{"compound": "Ca1 Cu1 Mg1 Se4 V1", "space_group": "P2_1/m", "method": "r2SCAN meta-GGA", "remark": "the magnetic order is undecided", "largest local moment [μ_B]": 1.97, "magnetization [T]": 0.13, "min(E_non-FM) − EFM [meV per magnetic atom]": 0.0}
{"compound": "O5 Sc2 Sn1", "space_group": "Cmcm", "method": "r²SCAN+rVV10", "ρ_calc [g/cm^3]": 4.51, "formation energy with respect to competing phases [meV per atom]": 53, "E_coh [eV/atom]": 6.39}
{"compound": "NaSiON", "space_group": "Pna21", "method": "r2SCAN meta-GGA", "formation enthalpy [eV/atom]": -1.84}
{"compound": "H2 O2 Sr1", "space_group": "Aea2", "method": "HSE06 hybrid DFT", "theoretical energy band gap [eV]": 5.61}